Y₃IrAl₃GeSi (P6̄, hexagonal) / r2SCAN meta-GGA / interband ε2 (0.5 eV) 16 / interband ε2 (0.75 eV) 5.6 / interband ε2 (1 eV) 7.2 / interband ε2 (1.25 eV) 14 / interband ε2 (1.5 eV) 18 / interband ε2 (2 eV) 19
BaCa₃Si₁₀O₆N₁₂ (P1, triclinic) / r2SCAN meta-GGA / bulk over shear modulus 2.12 / longitudinal sound speed 8.28 km/s / transverse sound speed 4.45 km/s / mean sound speed 4.97 km/s / Debye temperature 645 K / minimum lattice thermal conductivity 1.8 W/(m K)
Hf₅Sn₂C₃ (R3̄m, rhombohedral) / r2SCAN meta-GGA / nearest neighbours (Hf–C) 2.24 Å / nearest neighbours (Hf–Sn) 3.06 Å
Mg₃VRh₄ (P4/mmm, tetragonal) / r2SCAN meta-GGA / volume 14.4 Å³ per atom
LaInO3 (P63/mmc) / r2SCAN meta-GGA / electron density of states mass 0.41 m_e / effective density of conduction states at 300 K 6.5e+18 per cm³ / distance to the next conduction band 0.67 eV / hole mass 3.1 m_e / hole density of states mass 16 m_e / effective density of valence states at 300 K 1.6e+21 per cm³
AgAl7 (Fmmm) / r2SCAN meta-GGA / nearest neighbours (Al–Al) 2.79 Å / nearest neighbours (Ag–Al) 2.83 Å
Ag2NiGeS4 (P1) / r2SCAN meta-GGA / formation energy -0.33 eV per atom
Nb₃GaCN (P3̄m1, trigonal) / r2SCAN meta-GGA / unscreened plasma energy of free electrons 3.91 eV / least unscreened plasma energy over polarisations 1.99 eV / lowest plasmon 17.49 eV / plasmonic quality −ε1/ε2 at 633 nm 0.07 / sunlight absorbed by an opaque piece 38 % / daylight through a 10 nm film 15 %